- gaseous HBr, 10 Pa mixed with 100 Pa of N$_2$: unimolecular rate theory on PBE0-D3(BJ) (remark: the same calculation in ωB97M-V missed its lab check on main-group rates) log10 of an upper bound on the total one-step unimolecular decomposition rate in s⁻¹ (100 °C) -42.1, log10 of an upper bound on the total one-step unimolecular decomposition rate in s⁻¹ (200 °C) -31.8, log10 of an upper bound on the total one-step unimolecular decomposition rate in s⁻¹ (300 °C) -25.1, log10 of an upper bound on the total one-step unimolecular decomposition rate in s⁻¹ (400 °C) -20.4
- Al(CH3)2Cl adsorbed on Al/Ir-terminated IrAl(110): RPBE//rev-vdW-DF2 (remark: the same calculation in rev-vdW-DF2 missed its lab check) adsorption energy (negative if bound) -0.87 eV, formation energy (against Al(s), CH4(g), HCl(g) and H2(g)) -0.62 eV
- α-cristobalite SiO$_2$(101) surface with 2.4 OSi(CH3)3 and 2.4 OH groups per nm², C atom (in C5H2F6O2; bonded to O and 2 C, and to C of the surface) of reacted hexafluoroacetylacetone (enol) (turned into C6H5F6O2 (with CH3 from the slab, on Si)), surface concentration Γ = 0.61 nm⁻²: PBEsol ΔSCF on r2SCAN+rVV10 geometries (remark: not checked against measurements; one of several forms of this termination; other products may be lower) core-level C 1s binding-energy shift (relative to C bonded to O and 2 C in gaseous Hhfac, 1.31, 1.36 and 1.52 Å from its heavy neighbours) -1.93 eV
- cleavage of hydrogen from surface-bound SiH$_4$, with SiH$_3$ and H both staying adsorbed, on NbSi$_2$(10$\bar{1}$2) terminated by silicon: r2SCAN+rVV10//rev-vdW-DF2 (remark: the same calculation in rev-vdW-DF2 missed its lab check) activation barrier from the adsorbed reactant 0.04 eV, energy of the transition state relative to the gas-phase reactant -0.87 eV
- rutile TiO$_2$(110) after surface fluorination to a terminal F coverage of 5.2/nm² and a bridging F coverage of 5.2/nm², etch step *TiF2 + *O + HF(g) + HF(g) → *TiF2-F + *O-H + HF(g) (HF splitting its H-F bond over TiF2 and O, with a second HF as the proton's relay), site with one Ti having initial d(Ti–O) = 1.86, 1.90, 1.90, 2.02 Å and d(Ti–F) = 1.97, 1.97 Å, cell area 1.15 nm²: r2SCAN+rVV10 (remark: sensitive to the slab's thickness; the surface is metastable, as it has a lower form) Bader charge of the reacting Ti atom at the transition state 2.40 e, Bader charge of the reacting O atom at the transition state -1.28 e
- Zr-substituted perovskite SrTiO$_3$ (7 Zr on Ti sites per 8 formula units), constant-strain, single-domain values at 0 K for one stress-free quasirandom P$\bar{1}$ structure, pseudocubic axes ordered a ≤ b ≤ c: DFT-PBEsol (remark: the same calculation in r2SCAN+rVV10 missed its lab check; omits the quantum motion that keeps real SrTiO3 non-polar) lowest principal static permittivity 66.8, middle principal static permittivity 74.0, highest principal static permittivity 105
- the gas-phase dissociation HSCH2CH2SH⁻ (in loosely held pieces) → CH2CH2SH + SH⁻, parent molecule: 1,2-ethanedithiol: ωB97M-V//ωB97X-D3(BJ) (remark: not checked against measurements; the ion is at best metastable) dissociation energy at 0 K 0.59 eV
- pristine Mo(110), reaction MoCl5 → MoCl4* + Cl* at a full inhibitor layer of benzotriazole (bound by benzotriazole → C6H5N3*; 2.0 per nm²), at a gas pressure of 10 Pa, in a 1.54 nm² simulation cell: transition-state theory on r2SCAN+rVV10 (remark: not checked against measurements; an upper limit; the inhibitors move aside, over an unknown barrier; with estimated vibrations) log10 of the reaction probability per collision (400 °C) 0.0
- gaseous W(NtBu)2(NMe2)⁻, anion of: bis(tert-butylimido)(dimethylamido)tungsten: ωB97M-V//ωB97X-D3(BJ) ground-state spin multiplicity 1
- the second intermediate in the aqueous cleavage of the Si-O bond of Si(OH)3-OSi(OH)3 (a cluster model of SiO2) by water, 2 further explicit waters, in pure water, associative path; at this point: adduct: B3LYP-D4/C-PCM Si-O distance (bond to the leaving group) 1.765 Å
- amorphous In-Ga-Zn oxide (In:Ga:Zn = 3:1:2), O atom (bonded to 2 In and 2 Zn; 2.43 Å from the defect) at interstitial H (charge -1; as H on metal; nearest metals Zn at 1.8 Å, In at 1.9 Å, In at 2.8 Å, Zn at 3.1 Å and Ga at 3.3 Å): DFT (r2SCAN) (remark: such values missed their lab check; a learned potential made the glass; usually not the lowest form at this charge) quadrupole coupling C_Q of ¹⁷O -2.82 MHz, field-gradient asymmetry η 0.32
- reaction EtCpH* → (EtCp)* + H* on Ni-terminated δ-Ni2Si(100) (axes b < a < c), EtCpH: 1-ethylcyclopentadiene: rev-vdW-DF2 (remark: not checked against measurements) reaction energy (each species adsorbed separately) 0.24 eV
- In (I4/mmm, No. 139), body-centred tetragonal structure, in tension along [001], other stresses relaxed: RPBE (remark: in r2SCAN the structure is unstable, or nearly so, even before it's strained) true tensile stress (at 30% tensile strain) 3.09 GPa, true tensile stress (at 32.5% tensile strain) 3.26 GPa, true tensile stress (at 35% tensile strain) 3.38 GPa, true tensile stress (at 37.5% tensile strain) 3.47 GPa, true tensile stress (at 40% tensile strain) 3.53 GPa, true tensile stress (at 42.5% tensile strain) 3.56 GPa
- CoMo$_2$B$_2$ (Immm, No. 71), relaxed using the r2SCAN functional, a the shortest axis and c the longest: r2SCAN + Boltzmann transport with a constant mean free path (remark: this method missed its lab check) apparent carrier density from the size of the mean Hall coefficient at 295 K 9.34 ×10²² cm⁻³, Hall mobility at 295 K per nm of mean free path 0.637 cm²/(V s)
- Mg adatom on free-standing 1L 1H-WSe$_2$ with one top-face Se atom exchanged for O: RPBE on r2SCAN+rVV10 geometries (remark: the same calculation in r2SCAN+rVV10 missed its lab check) binding energy (at its deepest site, against the free atom, positive if bound) 0.32 eV, energy relative to the free atom (at the transition state for passing through) 4.22 eV, energy relative to an adatom on the pristine sheet (at its deepest site) -0.38 eV, energy relative to an adatom on the pristine sheet (at the transition state for passing through) 4.16 eV
- GaAs (F$\bar{4}$3m, No. 216), (111) coherent twin boundary, rotation twin, with 10×10²⁰ conduction electrons per cubic centimetre: DFT (r2SCAN) (remark: not checked against measurements) fault energy 17.8 mJ/m²
- a-In-Ga-O (cation ratio In:Ga = 1:5), Ga atom (neighbours O at 1.85, 1.90, 1.91, 1.98 and 2.13 Å; nearest metal Ga at 2.91 Å; 5.05 Å from the defect) at an O vacancy holding one H (charge 0; as H on metal; the missing O was bonded to 1 In and 3 Ga; nearest metals Ga at 1.9 Å, Ga at 2.1 Å, In at 2.3 Å, Ga at 2.3 Å and In at 3.5 Å): LAK on r2SCAN geometries (remark: a learned potential made the glass; it may ionize in a larger cell; this form is never the stable one in HSE06) net s spin on the atom (in its PAW sphere) 0.006 electrons, net p spin on the atom (in its PAW sphere) 0.006 electrons, net d spin on the atom (in its PAW sphere) 0.001 electrons
- GaN (P63mc), ordered alloy with Sc on 1 of 2 Ga sites, wurtzite structure, neutral GaScN2 cell of symmetry P3m1, Sc fills whole (0001) planes, in tension along [0001], other stresses relaxed: DFT (r2SCAN) distance between the Sc-N neighbours that the load stretches most (at 12.5% tensile strain) 2.315 Å, distance between the Sc-N neighbours that the load stretches most (at 15% tensile strain) 2.384 Å, distance between the Sc-N neighbours that the load stretches most (at 17.5% tensile strain) 2.469 Å, distance between the Sc-N neighbours that the load stretches most (at 18.9% tensile strain) 2.528 Å, distance between the Sc-N neighbours that the load stretches most (at 20% tensile strain) 2.574 Å, distance between the Sc-N neighbours that the load stretches most (at 21.2% tensile strain) 2.635 Å
- the gas-phase dissociative electron attachment e⁻ + SiH2(nBu) → SiH(nBu)⁻ + H: B2GP-PLYP-D3(BJ)//ωB97X-D3(BJ) (remark: not checked against measurements) thermochemical threshold energy at 0 K 2.14 eV
- aqueous cleavage of the Si-Si bond of SiH3-SiH3 (a cluster model of silicon) by HF with H3O⁺, microsolvated by 3 additional H2O, c(preassociated etchant) = 1 mol/L, direct path without an adduct: DLPNO-CCSD(T)/CBS//B3LYP-D4 plus ωB97M-V/SMD solvation (remark: this method missed its lab check; the change with temperature is unreliable) log10 of the Eyring rate per bond in s⁻¹ (80 °C, 1 mol/L of preassociated etchant) -9.9
- a-InGaZnO$_4$ (cooling rate 3 K/ps), O atom (bonded to 1 In and 3 Zn at 1.99 to 2.13 Å), defect-free, melt-quenched sample 7: LAK on r2SCAN geometries (remark: such values missed their lab check; a learned potential made the glass) quadrupole coupling C_Q of ¹⁷O 2.36 MHz
- pristine Cu(111), reaction RuO4 → RuO3* + O* at a full inhibitor layer of butylamine (bound by BuNH2 → C4H10N* + ½ H2; 6.1 per nm²), less one molecule per cell,, cell footprint 1.48 nm²: rev-vdW-DF2//r2SCAN+rVV10 (remark: not checked against measurements; from a constrained structure, not a true saddle) transition-state energy (relative to the separated reactants) -1.95 eV, activation barrier (from the adsorbed state) 0.67 eV, shift of the transition-state energy by the inhibitor (inhibited less uninhibited surface, each at its best site) -0.15 eV
- baddeleyite (ZrO$_2$), In-for-Zr substitution (In$_\text{Zr}$), μ$_{tot}$(q = +1) = 2 μB, μ$_{tot}$(q = 0) = 1 μB: HISS (remark: the same atoms are lower as another defect; the carrier changes its orbital on the way; the host also self-traps holes; such barriers missed their lab check, and real ones can be far lower) Marcus capture barrier (hole capture at charge 0) 0.02 eV
- gas-phase dissociative electron attachment e⁻ + WF5(SMe) → WF5⁻ + SMe: B2GP-PLYP-D3(BJ)//ωB97X-D3(BJ) (remark: not checked against measurements) thermochemical threshold energy at 0 K 0.22 eV
- Cu_2 adsorbed on a 2D h-BN monolayer, putative global minimum, unreacted with the surface: HSE06+D3(BJ)//r2SCAN+rVV10 (remark: the same calculation in r2SCAN+rVV10 missed its lab check) binding energy per atom against isolated adatoms (positive if bound) 1.10 eV, energy to detach one atom as an isolated adatom 2.20 eV, binding energy per atom against free atoms (positive if bound) 1.34 eV
- dissociative electron attachment to gas-phase Fe(C$_6$H$_6$) giving Fe⁻ + C$_6$H$_6$: B2GP-PLYP-D3(BJ)//ωB97X-D3(BJ) (remark: not checked against measurements) thermochemical threshold energy at 0 K 0.11 eV
- O vacancy in the vicinity of the a-InGaZn$_4$O$_7$/a-HfO$_2$ interface, interface 2, depth 2.0 Å into a-InGaZn$_4$O$_7$, CN(Ga) = 1, CN(In) = 1, CN(Zn) = 2: hybrid DFT (HSE06) (remark: one site in one model; a metastable level; the glass itself may hold the carrier; includes a wider rearrangement of the stack; not converged with the cell's size; this method missed its lab check) transition level above valence band of amorphous InGaZn4O7 (+1/0) 1.93 eV, transition level below conduction band of amorphous InGaZn4O7 (+1/0) 0.54 eV, transition level above valence band of amorphous HfO2 (+1/0) 1.95 eV, transition level below conduction band of amorphous HfO2 (+1/0) 3.60 eV
- the gas-phase reaction ZrBr2 → ZrBr + Br: a collision-limit estimate on CCSD(T)//PBE0-D3(BJ) (remark: not checked against measurements; a ground state's spin is unsure; spin-orbit coupling is treated only roughly) log10 of an upper bound on the high-pressure rate constant in s⁻¹ (200 °C) -35.9, log10 of an upper bound on the high-pressure rate constant in s⁻¹ (300 °C) -26.9, log10 of an upper bound on the high-pressure rate constant in s⁻¹ (400 °C) -20.5
- gaseous Al(CF3)2, name: bis(trifluoromethyl)aluminium: ωB97M-V without VV10//ωB97X-D3(BJ) (remark: not checked against measurements) mean static electronic polarizability 9.74 Å³
- La-substituted wurtzite ZnO (cation-site fraction 4.17%) with compensating cation vacancies (cation-site fraction 2.08%), σ = 0, single SQS configuration, Zn$_{45}$La$_2$O$_{48}$: r2SCAN+rVV10 effective coordination number of Zn 4.0, mean bond length of Zn 1.970 Å, effective coordination number of La 4.5, mean bond length of La 2.348 Å, effective coordination number of O 3.8, mean bond length of O 1.974 Å
- Cl-terminated Si(100)-(2×1) (one Cl per dimer atom), F atom (bonded to Si of the surface; 1.4 Å below the adsorbate-free surface's top heavy atom) of reacted XeF2 (split into Xe (with no bond to the surface) and 2 × F (on Si)), surface concentration Γ = 0.85 nm⁻²: r2SCAN on r2SCAN+rVV10 geometries (remark: other products may be lower) Bader charge of F (ground state) -0.88 e, Bader charge of F (with the core hole, counting its charge) -0.09 e, adsorbate's gain of Bader electrons with the core hole (which overstates the charge transfer) 0.19
- amorphous In-Ga-Zn oxide (In:Ga:Zn = 4:1:1), In atom (bonded to 6 O at 2.06 to 2.44 Å), defect-free, quenched sample 1: r2SCAN with semicore states (remark: such values missed their lab check, which had only other elements; a learned potential made the glass) quadrupole coupling C_Q of ¹¹⁵In -263 MHz